Simulation summary

Task: estimate the rev-vdW-DF2//r2SCAN+rVV10 result for the reaction O-H* + RuCp2 → O-Ru(C5H5)* + CpH (RuCp2 = bis(cyclopentadienyl)ruthenium) on a-SiO<sub>2</sub> with a surface OH coverage of 4.1 per nm² (1.45 nm² cell) (remark: not checked against measurements; includes a surface proton's move; one patch of a glass that a learned potential made; the reference surface relaxed to a lower form; the slab has a lower form).
Answer: reaction energy with the products still adsorbed, referenced to the separated reactants 0.58 eV, overall energy change of reaction from isolated reactants to isolated products 1.60 eV and energy cost of desorbing the volatile by-product 1.02 eV

Q: What does optB88-vdW//rev-vdW-DF2 give for the reaction SiCl4* → SiCl3* + Cl* on Ir(111) (remark: not checked against measurements)?
A: The reaction energy at infinite separation of the adsorbed species is -1.35 eV.